Computed values

With PBEsol (partly with r²SCAN force constants) + T-matrix and Boltzmann transport, we obtain for Ga_C in 4H-silicon carbide in P6_3mc (4H polytype, hexagonal (h) C site, neutral, 1 unpaired electron, 1e20 defects/cm³, averaged over directions) (remark: the same calculation in r2SCAN missed its lab check; leaves out scattering by the defect's spin or reorientation; rough, as its electronic state depends on the k-points; sensitive to a small gap between the defect's levels) a drop in κ_lat at T = 300 K of 71 % and a defect-induced thermal resistivity at 300 K of 5.7 m K/kW.